First-principles data

We ran RPBE on rescaled r2SCAN geometries on an unsupported 2.95-nm-thick nanosheet with (001) faces, made of NbAs (niobium arsenide) (I4_1md) (20 atomic layers thick, inequivalent surfaces, Nb-terminated top covered by an ordered oxygen overlayer at 8.3 atoms nm⁻², T = 300 K, current ∥ the less conductive in-plane ⟨100⟩ axis) (remark: not checked against measurements) and found that its ballistic-limit G/W is 6.29 G₀/nm, its G_ballistic/A is 0.164 ×10¹⁵ S/m², its specific ballistic conductance (G/A) divided by its bulk value is 3.07, its electrical conductivity normalized to the bulk value for the same constant relaxation time is 2.64 and its ballistic conductance ratio G/G_clean (same crystallographic direction) is 0.825.
We ran PBEsol on m-phase ZrO2 (P21/c) containing scandium at 12.5% and molybdenum at 6.25% of all cations (relaxed lattice parameters and positions (zero stress), one Zr26Sc4Mo2O64 SQS, no configurational averaging) and found that its tr(ε^S)/3 (static, relative) is 22.2, its lowest principal clamped static permittivity ε^S is 17.7, its intermediate principal static dielectric constant at constant strain is 23.0 and its greatest principal value of the static relative permittivity tensor at zero strain change is 25.7.
We ran HSE06 on a Zn vacancy with added 2 H near the interface of amorphous Al2O3 on ZnO(11-20) (2.3 Å into the ZnO from interface 1) (remark: one site in one model; not checked against measurements) and found that its binding energy (positive if bound) relative to 2 separate atoms of interstitial H 5.5 Å into the ZnO (Fermi level at mid-gap of ZnO) is 4.78 eV and its binding energy (positive if bound) relative to 2 separate atoms of interstitial H 5.5 Å into the ZnO (Fermi level at the CBM of ZnO) is 4.87 eV.
When one impact of a neutral 25 eV Ne atom on pristine copper (111) surface (θ = 0° from the surface normal, impact parameters b1 = 0.71 Å and b2 = 1.90 Å (both top-layer Cu), T_slab = 0 K, depth = 0 at the topmost host atom, negative above) is calculated with r2SCAN molecular dynamics (remark: the pseudopotentials make the closest collision's repulsion too low; one trajectory, not a mean), the instantaneous slab kinetic energy (t = 114.7 fs) is 4.27 eV and the instantaneous slab kinetic energy (t = 533.2 fs) is 3.42 eV.
We ran DD-PBE0 on interstitial H in amorphous In-Si oxide (In:Si = 5:1) (mean over samples) (remark: a learned potential made the glass; not checked against measurements) and found that its thermodynamic transition level (+1/-1) below EC (most favorable site per charge state, only hydride configurations at q = -1) is -0.62 eV.
We ran HSE06 on a Rh_Hf center in HfO2 (hafnia) (P4_2/nmc) (using elemental reference phases for the atomic chemical potentials) (remark: a hybrid suits this metal reservoir poorly; not checked against measurements) and found that its defect formation energy ΔHD,q (q = -3, EF = EV) is 19.55 eV.
When an unsupported 0.68-nm-thick nanosheet with (11-20) faces, made of Ru (ruthenium) (P6_3/mmc) (5 atomic planes, ordered array of 5 F adatoms per nm² on the upper surface) is calculated with r2SCAN (remark: magnetic here, unlike the bulk, perhaps spuriously), the relaxed interlayer distance between layers 1 and 2 from the top is 1.278 Å, the relaxed interlayer distance between layers 2 and 3 from the top is 1.352 Å and the relaxed interlayer distance between layers 3 and 4 from the top is 1.360 Å.
When the reaction MoH2Cp2* + H* → MoH2(Cp)* + CpH* on Mo(111) is calculated with harmonic transition-state theory on RPBE//rev-vdW-DF2 (remark: the saddle is only one stage's, and another may be higher; the barrier may be far too high, as the path may not begin at the reactant's lowest pose; DFT didn't follow the whole path), the log10 of the reverse rate constant in s⁻¹ at 300 °C, per site at unit coverages is -4.2.